Simulation summary

According to HSE06 on r²SCAN geometries, a Zn atom (bonded to 4 O; 3.98 Å from the defect) (the lower in coupling of 2 such) at an O vacancy holding one H (charge -1; as H on metal; the missing O was bonded to 1 Ga and 2 Zn; nearest metals Zn at 1.2 Å, Zn at 1.8 Å, Ga at 1.9 Å, Zn at 3.3 Å and Ga at 3.8 Å) in low-density a-InGaZnO4 model with ρ = 5.53 g·cm⁻³ (remark: such values missed their lab check; a learned potential made the glass; it may ionize in a larger cell; metals trap two of the electrons, and in HSE06 such forms are almost never as stable as charge +1) has a C_Q(⁶⁷Zn) of -22.3 MHz.